(100) In2GaAs3 surface (I-4m2, No. 119), outermost layer In2GaAs3, subsurface In2GaAs3, from the bulk band edges by r2SCAN+rVV10 → ionization energy 5.05 eV
Tm2Pt (Pnma, No. 62), neutral V(Pt), Pt-rich by DFT-r2SCAN → ΔEf 4.25 eV
TlOsOBr4 (C2/m, No. 12) by r2SCAN+rVV10 → interlayer distance in the bulk crystal 6.07 Å, shortest interlayer contact distance d_min 3.63 Å
(100) Y2RuZn surface (P4/mmm, No. 123), outermost layer half a layer of Y, subsurface RuZn by DFT-r2SCAN → outward displacement of the outermost Y atoms relative to the slab centre -0.27 Å